Task: estimate the harmonic phonons in HSE06 (as a correction to r²SCAN's) result for ZnSn(BO₃)₂ [No. 148] (element: Sn).
Answer: wavenumber of the lowest-lying q = 0 optical phonon at the HSE06 level (negative for an unstable mode) 163 cm^-1, HSE06 highest zone-center phonon frequency without the non-analytical correction 1262 cm^-1, lowest phonon frequency at cell-doubling wavevectors (HSE06, negative if imaginary) 85 cm^-1, HSE06 most negative phonon frequency (0 if no imaginary modes) 0 cm^-1, highest phonon wavenumber from the HSE06 hybrid functional 1420 cm^-1 and average vibrational frequency calculated with the HSE06 hybrid functional 540 cm^-1

Task: estimate the harmonic phonons in HSE06 (as a correction to r²SCAN's, with PBEsol+U's Born charges) result for VP₂O₆ [No. 15] (element: V).
Answer: wavenumber of the lowest-lying q = 0 optical phonon at the HSE06 level (negative for an unstable mode) 100 cm^-1, HSE06 highest zone-center phonon frequency without the non-analytical correction 1291 cm^-1, lowest phonon frequency at cell-doubling wavevectors (HSE06, negative if imaginary) 64 cm^-1, HSE06 most negative phonon frequency (0 if no imaginary modes) 0 cm^-1, highest phonon wavenumber from the HSE06 hybrid functional 1382 cm^-1 and average vibrational frequency calculated with the HSE06 hybrid functional 537 cm^-1